Simulation summary

Formula; Symmetry; System; Functional; Isotropic ¹³C hyperfine coupling a [MHz]; Axial ¹³C hyperfine coupling b (A∥ = a + 2b) [MHz]; Net spin on the atom (in its Voronoi cell) [electrons]
diamond (C); -; Cd at a substitutional site, charge +1, spin 3/2, about Td symmetry, nucleus: C with 4 C at 1.54 to 1.56 Å, 2.55 Å from the atom with the most spin, mean of 12 alike; DD-PBE0 on HSE06 geometries; 2.75; -0.38; 0.014
3C-SiC; F-43m; Cu on Si's site, 3C polytype, charge -1, spin 1, about C3v symmetry, nucleus: C with 4 Si at 1.88 to 1.90 Å, 4.77 Å from the atom with the most spin, mean of 6 alike; DD-PBE0 on HSE06 geometries; 6.47; 1.70; 0.030